First-principles data

Task: estimate the r2SCAN result for tantalum pentoxide (Cm).
Answer: heat capacity per unit mass at constant volume and 298 K 0.289 J g⁻¹ K⁻¹

Task: estimate the r2SCAN result for GdY₃V₄O₁₆ (gadolinium yttrium vanadium oxide) (C222).
Answer: heat capacity per unit mass at constant volume and 298 K 0.502 J g⁻¹ K⁻¹

Task: estimate the r2SCAN result for Ca₃Zr₂SnN₆ (calcium zirconium tin nitride) (C2/m).
Answer: heat capacity per unit mass at constant volume and 298 K 0.474 J g⁻¹ K⁻¹

Q: What does r2SCAN give for zircon lutetium orthovanadate?
A: The heat capacity per unit mass at constant volume and 298 K is 0.382 J g⁻¹ K⁻¹.

Task: estimate the r2SCAN result for TiFeRhAl intermetallic (F4̄3m).
Answer: heat capacity per unit mass at constant volume and 298 K 0.374 J g⁻¹ K⁻¹

Q: What does r2SCAN give for Sm₃NiAlS₇ (samarium nickel aluminum sulfide) (P6₃)?
A: The heat capacity per unit mass at constant volume and 298 K is 0.356 J g⁻¹ K⁻¹.

Task: estimate the r2SCAN result for Tb3NS3 (Pnma).
Answer: heat capacity per unit mass at constant volume and 298 K 0.265 J g⁻¹ K⁻¹

Q: What does r2SCAN give for Lu₂ZrO₅ (lutetium zirconium oxide) (Cmcm)?
A: The heat capacity per unit mass at constant volume and 298 K is 0.302 J g⁻¹ K⁻¹.

Q: What does r2SCAN give for NaNbO₂ (sodium niobium oxide) (P6₃/mmc)?
A: The heat capacity per unit mass at constant volume and 298 K is 0.517 J g⁻¹ K⁻¹.

Task: estimate the r2SCAN+rVV10 result for BaB2S4 (R-3c).
Answer: heat capacity per unit mass at constant volume and 298 K 0.468 J g⁻¹ K⁻¹

Q: What does r2SCAN+U give for YMnGeO₅ (P1̄)?
A: The heat capacity per unit mass at constant volume and 298 K is 0.502 J g⁻¹ K⁻¹.

Q: What does r2SCAN give for Na₂ZrGe₂O₇ (P1̄)?
A: The heat capacity per unit mass at constant volume and 298 K is 0.580 J g⁻¹ K⁻¹.

Q: What does r2SCAN+U give for GaMoO₃ (gallium molybdenum oxide) (C2/c)?
A: The heat capacity per unit mass at constant volume and 298 K is 0.437 J g⁻¹ K⁻¹.

Task: estimate the r2SCAN result for Na₂SrV₄O₁₂ (sodium strontium vanadium oxide) (P4/nbm).
Answer: heat capacity per unit mass at constant volume and 298 K 0.666 J g⁻¹ K⁻¹

Task: estimate the r2SCAN+rVV10 result for antimony telluroiodide (C2/m).
Answer: heat capacity per unit mass at constant volume and 298 K 0.195 J g⁻¹ K⁻¹

Q: What does r2SCAN give for Mg₂CdS₃ (magnesium cadmium sulfide) (Fdd2)?
A: The heat capacity per unit mass at constant volume and 298 K is 0.519 J g⁻¹ K⁻¹.

Q: What does r2SCAN+rVV10 give for Cs₂CeBr₄Cl₂ (C2/m)?
A: The heat capacity per unit mass at constant volume and 298 K is 0.275 J g⁻¹ K⁻¹.

Task: estimate the r2SCAN result for Sr₂InGaO₅ (strontium indium gallium oxide) (Cmc2₁).
Answer: heat capacity per unit mass at constant volume and 298 K 0.419 J g⁻¹ K⁻¹

Task: estimate the r2SCAN+rVV10 result for orthorhombic lithium indium diselenide.
Answer: heat capacity per unit mass at constant volume and 298 K 0.329 J g⁻¹ K⁻¹

Q: What does r2SCAN give for KLaPdO₃ (potassium lanthanum palladium oxide) (C2/m)?
A: The heat capacity per unit mass at constant volume and 298 K is 0.387 J g⁻¹ K⁻¹.

Q: What does r2SCAN give for Rb2PdF6 (P63mc)?
A: The heat capacity per unit mass at constant volume and 298 K is 0.491 J g⁻¹ K⁻¹.

Task: estimate the r2SCAN+U result for Dy₂NiMnO₆ double perovskite.
Answer: heat capacity per unit mass at constant volume and 298 K 0.360 J g⁻¹ K⁻¹

Q: What does r2SCAN+U give for MgMo₂O₅ (magnesium molybdenum oxide) (Cmcm)?
A: The heat capacity per unit mass at constant volume and 298 K is 0.507 J g⁻¹ K⁻¹.

Task: estimate the r2SCAN+rVV10 result for Zn₄TeSe₃ (R3m).
Answer: heat capacity per unit mass at constant volume and 298 K 0.303 J g⁻¹ K⁻¹

Q: What does r2SCAN give for CoCr₂SeS₃ (Imm2)?
A: The heat capacity per unit mass at constant volume and 298 K is 0.460 J g⁻¹ K⁻¹.

Task: estimate the r2SCAN result for barium orthogermanate (P2₁/m).
Answer: heat capacity per unit mass at constant volume and 298 K 0.347 J g⁻¹ K⁻¹

Q: What does r2SCAN give for BaBi₆O₄(PO₄)₄ (P1̄)?
A: The heat capacity per unit mass at constant volume and 298 K is 0.306 J g⁻¹ K⁻¹.

Task: estimate the r2SCAN result for BaPd(SO₄)₂ (C2/m).
Answer: heat capacity per unit mass at constant volume and 298 K 0.456 J g⁻¹ K⁻¹

Task: estimate the r2SCAN result for hexagonal lithium iodate.
Answer: heat capacity per unit mass at constant volume and 298 K 0.527 J g⁻¹ K⁻¹

Q: What does r2SCAN+rVV10 give for Ba₃Sc₂S₆ (barium scandium sulfide) (I4/mmm)?
A: The heat capacity per unit mass at constant volume and 298 K is 0.366 J g⁻¹ K⁻¹.

Task: estimate the r2SCAN result for TiMnRhSi (F-43m).
Answer: heat capacity per unit mass at constant volume and 298 K 0.373 J g⁻¹ K⁻¹

Task: estimate the r2SCAN result for CuAu-type InGaP₂.
Answer: heat capacity per unit mass at constant volume and 298 K 0.360 J g⁻¹ K⁻¹